Simulation summary

We ran DFT (PBE) on In4AlP5 (R3m) (-2.4% biaxial strain in the (10-10) plane) and found that its mean electron mass is 0.08 m_e.

When SnO (Pmn2<sub>1</sub>, no. 31) (biaxially strained by -2% in the (010) plane) is calculated with LAK, the mean electron mass is 0.33 m_e.

We ran GLLB-SC on CdTe (+2.4% [110] uniaxial strain, lateral dimensions fixed) and found that its mean electron mass is 0.08 m_e. In the lab, unstrained CdTe (zincblende, F-43m) shows an electron mass of 0.11 m_e (300 K).

We ran DFT-LDA on Sn<sub>2</sub>TiS<sub>6</sub> (P-3m1, no. 164) (biaxially strained by +2.4% in the (0001) plane) (remark: doubtful: the gap is so narrow that the bands may be inverted) and found that its mean electron mass is 0.39 m_e.

When SnSi5C6 (Cm) (-2.4% biaxial strain in the (001) plane) is calculated with GFN1-xTB (tight binding), the mean electron mass is 0.65 m_e.

When YInO<sub>3</sub> (P3m1, no. 156) is calculated with mBJ, the mean electron mass is 0.45 m_e.

When GaAlP<sub>2</sub> (P3m1, no. 156) (biaxially strained by -2% in the (0001) plane) is calculated with DFT (PBE), the mean electron mass is 0.29 m_e.

When Ti<sub>2</sub>SiGeN<sub>4</sub>O<sub>2</sub> (P1, no. 1) (biaxially strained by -0.5% in the (001) plane) is calculated with DFT (PBEsol), the mean electron mass is 3.06 m_e.

We ran DFT (PBE) on NbTaK<sub>2</sub>O<sub>6</sub> (R3m, no. 160) (+4.5% equibiaxial strain in (0001), other strain components zero) and found that its mean electron mass is 1.69 m_e.

We ran DFT (PBE) on MoZrO<sub>5</sub> (Pm, no. 6) (remark: doubtful) and found that its mean electron mass is 0.81 m_e.

We ran r2SCAN+D3(BJ) on SnO<sub>2</sub> (Fd-3m, no. 227) and found that its mean electron mass is 0.30 m_e. In experiments on SnO2 (P42/mnm), the electron mass is 0.3 m_e (density-of-states).

We ran PBE+D3 on Sn2Ge3SiN8 (C2) and found that its mean electron mass is 0.18 m_e.

We ran TPSS on K<sub>4</sub>Ag<sub>2</sub>AsBi (Amm2, no. 38) and found that its mean electron mass is 0.27 m_e.

We ran PBE+D3(BJ) on Mg<sub>2</sub>PI (R3m, no. 160) and found that its mean electron mass is 0.19 m_e.

We ran DFT (PBEsol) on GeSiO<sub>4</sub> (P2, no. 3) (uniaxially strained by -0.5% along [001]) and found that its mean electron mass is 0.51 m_e.

We ran DFT (PBE) on SnTiPbBaO<sub>6</sub> (P4<sub>2</sub>/mmc, no. 131) (uniaxially strained by -2.4% along [001]) and found that its mean electron mass is 0.90 m_e.

When Na<sub>3</sub>RbO<sub>2</sub> (P-3m1, no. 164) (lattice parameters set to RbAg<sub>3</sub>O<sub>2</sub> values) is calculated with r2SCAN+D3(BJ), the mean electron mass is 0.30 m_e.

When AlP (R-3m) is calculated with DFT (PBE), the mean electron mass is 0.23 m_e.

We ran r2SCAN+rVV10 on Sc<sub>4</sub>Li<sub>12</sub>SO<sub>11</sub> (Amm2, no. 38) (remark: doubtful) and found that its mean electron mass is 0.76 m_e.

When ZrHf<sub>2</sub>S<sub>6</sub> (C2/m, no. 12) (biaxially strained by -1.5% in the (001) plane) is calculated with PBE+D3(BJ) (remark: doubtful), the mean electron mass is 0.49 m_e.

We ran rev-vdW-DF2 on a nanosheet of Ge4SSeTe2 (remark: doubtful) and found that its mean electron mass is 0.19 m_e.

When TiBrCl (P4/nmm, no. 129) is calculated with SCAN (remark: doubtful), the mean electron mass is 1.25 m_e.

When InSc<sub>4</sub>YN<sub>6</sub> (C2/m, no. 12) (biaxially strained by +2.4% in the (001) plane) is calculated with r2SCAN meta-GGA (remark: doubtful), the mean electron mass is 0.37 m_e.

We ran rev-vdW-DF2 on Sn<sub>2</sub>Ge<sub>2</sub>SeS<sub>2</sub>Te (Pm, no. 6) (uniaxially strained by +0.8% along [001]) and found that its mean electron mass is 0.50 m_e.

We ran DFT (PBE) on TiZr<sub>2</sub>Pb<sub>3</sub>O<sub>9</sub> (Amm2, no. 38) (remark: doubtful) and found that its mean electron mass is 1.34 m_e.

When InCdScO<sub>4</sub> (Imma, no. 74) (uniaxially strained by +3% along [100]) is calculated with DFT (PBE), the mean electron mass is 0.25 m_e.

When Ti<sub>3</sub>HfO<sub>8</sub> (Cm, no. 8) (biaxially strained by -2% in the (100) plane) is calculated with GFN1-xTB (tight binding) (remark: doubtful), the mean electron mass is 5.31 m_e.

When TiZr<sub>2</sub>HfS<sub>8</sub> (P-4m2, no. 115) is calculated with DFT (PBE), the mean electron mass is 0.18 m_e.

When C (Fd-3m) is calculated with DFT (PBEsol), the mean electron mass is 0.39 m_e. Experimentally, C (Fd-3m) has an electron mass of 0.386 m_e (diamond, single crystal, conductivity, time-resolved cyclotron resonance).

We ran DFT-LDA on Sc6InN7 (Immm) (at 3 GPa) (remark: doubtful: the gap is so narrow that the bands may be inverted) and found that its mean electron mass is 0.23 m_e.

When AlGa3P4 (P-43m) (+2.4% biaxial strain in the (001) plane) is calculated with DFT (PBE) (remark: doubtful), the mean electron mass is 0.32 m_e.

We ran r2SCAN meta-GGA on alpha-Cr<sub>2</sub>O<sub>3</sub> (+2% equibiaxial strain in (10-10), other strain components zero) (remark: doubtful) and found that its mean electron mass is 2.33 m_e.